DFT results

DFT-HSE06 predicts that Ca2GaSiAs in P63/mmc has a net magnetic moment μ of 0.00 Bohr magnetons per atom. DFT-r2SCAN gives a (10-1) slab of monoclinic WO3 in C2, monoclinic a surface energy per unit area of 0.59 J/m^2.